First-principles data

According to HSE06, KAgAu2Se2 in C2/c has a heat of formation of -0.5 eV per atom.
According to PBE, HfTaSi in P4/nmm has a heat of formation of -0.6 eV per atom.
At the r2SCANh level, LiLuMo₂O₈ in #12 shows a heat of formation of -2.5 eV per atom.
At the r2SCAN level, Rb₃SBr in #161 shows a heat of formation of -1.4 eV per atom.
At the r2SCAN level, CuInSe₂ in #33 shows a heat of formation of -0.6 eV per atom. When CuInSe2 (I-42d) is measured, the formation enthalpy is -200 kJ/mol.
According to r2SCAN+rVV10, CuMnF₄ in #2 has a heat of formation of -2.4 eV per atom.
At the r2SCAN+rVV10 level, ThAsSe in #129 shows a heat of formation of -1.7 eV per atom.
At the r2SCAN level, RaSrHf₂O₆ in #123 shows a heat of formation of -3.6 eV per atom.
According to r2SCAN, ErOsSi in Cmcm has a heat of formation of -0.7 eV per atom.
According to r2SCAN+D4, Sb2N2Se3F12 in P1 has a heat of formation of -1.7 eV per atom.
According to r2SCAN, KLiSi2O5 in P21 has a heat of formation of -2.8 eV per atom.
According to r2SCAN, EuAcBe₂Si₂ in #194 has a heat of formation of -0.5 eV per atom.